{"compound": "beta-Ga₂O₃", "system": "Ti substituting for Ga adjacent to an O interstitial (Ti_Ga–Oᵢ), charge 0, spin 1/2, on the Ga site with 6 O at a mean 2.00 Å, about C1 symmetry", "method": "PBEsol on HSE06 geometries", "remark": "this charge is never the stable one", "total spin-up minus spin-down population of the Ga atoms [electrons]": -0.01, "total spin-up minus spin-down population of the O atoms [electrons]": 1.02, "total spin-up minus spin-down population of the Ti atoms [electrons]": -0.01}
{"compound": "zinc-blende GaP", "space_group": "F4̄3m", "system": "N substituting for P adjacent to O substituting for P (N_P–O_P), charge 0, spin 1/2, about Cs symmetry", "method": "PBEsol on HSE06 geometries", "total spin-up minus spin-down population of the Ga atoms [electrons]": 0.56, "total spin-up minus spin-down population of the N atoms [electrons]": 0.07, "total spin-up minus spin-down population of the O atoms [electrons]": 0.07, "total spin-up minus spin-down population of the P atoms [electrons]": 0.30}
{"compound": "wurtzite GaN", "system": "Sc substituting for Ga adjacent to a N vacancy (Sc_Ga–V_N), charge +2, spin 1/2, about Cs symmetry", "method": "PBEsol on HSE06 geometries", "total spin-up minus spin-down population of the Ga atoms [electrons]": 0.46, "total spin-up minus spin-down population of the N atoms [electrons]": 0.35, "total spin-up minus spin-down population of the Sc atoms [electrons]": 0.18}
{"compound": "diamond cubic Si", "space_group": "Fd3̄m", "system": "Ga at a substitutional site adjacent to Mn in an interstitial position (Ga_Si–Mnᵢ), charge +1, spin 5/2, about C3v symmetry", "method": "HSE06 hybrid DFT", "total spin-up minus spin-down population of the Ga atoms [electrons]": 0.05, "total spin-up minus spin-down population of the Mn atoms [electrons]": 4.21, "total spin-up minus spin-down population of the Si atoms [electrons]": 0.73}